| Compound | Symmetry | Theory | Result |
|---|---|---|---|
| Cu4MnSe4 | P-43m | DFT-r2SCAN | formation energy per atom -0.34 eV per atom |
| BeSnSb2 | I-42d, tetragonal | phonons at Γ and the response to a field (r2SCAN+rVV10) | εs (AMSET input) 15.0; polar phonon effective energy ħω_eff 17 meV |
| NaInSe2 | R-3m, rhombohedral | DFT-HSE06 | calculated band gap 1.84 eV |
| Zn3AlO4 | I-42m | DFT-r2SCAN | phonon-limited resistivity at 300 K along the most conductive direction (r2SCAN, with any spin-orbit correction) 32.22 micro-ohm cm |